Calculated properties

## stannite Cu₂CdSiTe₄, -3% [100] uniaxial strain
HLE17 results
calculated band gap Eg: 0.86 eV

## rhombohedral BaAl₂TiO₆ (R3̄)
PET-OMat-S (machine-learned potential) results
C44: 62.14 GPa
VRH Poisson's ratio: 0.201
longitudinal wave speed cL in a polycrystal: 7.364 km s⁻¹
isotropic aggregate VS: 4.505 km s⁻¹
θD from the mean sound velocity: 616.0 K